When HNMe2 adsorbed on amorphous Al2O3 with 7.2 OH per nm² (coverage 0.90 × 10¹⁴ cm⁻², molecular state) is calculated with r2SCAN+rVV10 (remark: one small patch, and a learned potential made the glass; the surface is metastable, as it has a lower form), the closest bonding distance of adsorbate N to surface Al is 2.06 Å, the largest Δr(C–N) upon adsorption is 0.028 Å and the largest Δr(C–H) upon adsorption is -0.013 Å.